PET-OMAD-S (machine-learned potential) run on CaIr2Zn4 [I4/mmm] finished: elastic constant C44 = 43.87 GPa, Poisson's ratio νH in the Hill approximation = 0.343, aggregate compressional wave velocity VP = 4.414 km/s, vt (polycrystal) = 2.157 km/s, θD from elastic constants = 289.8 K
r2SCAN+SOC run on GaAl₂As₃ [Pmn2₁, No. 31], (100)-oriented surface, 4.0-Å-thick slab finished: ionisation energy = 5.77 eV
HSE06 hybrid DFT run on MgNi₃ [P6₃/mmc, No. 194] finished: D(E) averaged from about 0.2 eV below to about 0.2 eV above EF = 0.348 states/eV per atom, spin polarization around the Fermi energy = -50.12 %, maximum site-projected spin moment = 0.645 μ_B
GGA-PBEsol run on NaLi₂Rh₃S₆ [R3̄, No. 148] finished: formation energy per atom = -0.85 eV per atom
DFT-LDA run on BaMg2AuAg [I4mm], (100) surface, 8.9 Å film (remark: doubtful: it includes the strain energy of another functional's geometry) finished: surface energy = 1.00 J/m^2
DFT-LDA run on TiCoGe [P6₃mc, No. 186] finished: calculated bandgap energy = 0.00 eV
DFT-LDA run on Ti2PdSiGe [Pmc21] finished: formation energy per atom = -0.77 eV per atom
r2SCAN meta-GGA run on RuAgO₄ [P1̄, No. 2], (010)-oriented surface, 4.8-Å-thick slab finished: surface energy = 0.42 J/m^2